Computed values

With ωB97M-V/SMD//B3LYP-D4 with no outer waters, we obtain for aqueous [Ru(CH2N5)(OH)(H2O)4] (octahedral, singlet, ligand bound by 1 ring N; ligand, in any protonation state: 5-aminotetrazolate) a highest occupied orbital eigenvalue ε$_H$ of -7.224 eV, a lowest virtual orbital energy ε$_L$ (possibly a diffuse state) of 0.614 eV, a solvation energy from a continuum solvent model of -179.7 kJ mol⁻¹ and a μ of 10.36 D.
With ωB97M-V/SMD//B3LYP-D4 with no outer waters, we obtain for the [Co(C$_5$H$_7$O$_2$)(H$_2$O)$_4$]2+ cation in aqueous media (octahedral, singlet, ligand bound by 2 carbonyl O; ligand, in any protonation state: acetylacetonate) a highest occupied orbital eigenvalue ε$_H$ of -9.494 eV, a lowest virtual orbital energy ε$_L$ (possibly a diffuse state) of -0.876 eV, a solvation energy from a continuum solvent model of -866.4 kJ mol⁻¹ and a dipole moment relative to the centre of mass of 11.33 D.
Calculations on aqueous [Zr(C9H6NO)(OH)3(H2O)] (distorted octahedral, singlet, ligand bound by 1 phenolic O and 1 ring N; ligand, in any protonation state: 8-hydroxyquinolinate) with ωB97M-V/SMD//B3LYP-D4 with no outer waters yield a highest occupied orbital eigenvalue ε$_H$ of -8.041 eV, a lowest virtual orbital energy ε$_L$ (possibly a diffuse state) of 0.036 eV, a solvation energy from a continuum solvent model of -132.4 kJ mol⁻¹ and a μ of 11.30 D.
Calculations on [Ce(H$_3$SiO$_4$)$_2$(H$_2$O)$_6$]+ in aqueous media (square antiprismatic, doublet, ligand bound by 2 O, protonated at O ×6; ligand, in any protonation state: silicate) with ωB97M-V/SMD//B3LYP-D4 with no outer waters yield a highest occupied orbital eigenvalue ε$_H$ of -8.434 eV, a lowest virtual orbital energy ε$_L$ (possibly a diffuse state) of 0.277 eV, a solvation energy from a continuum solvent model of -426.1 kJ mol⁻¹ and a dipole moment relative to the centre of mass of 14.60 D.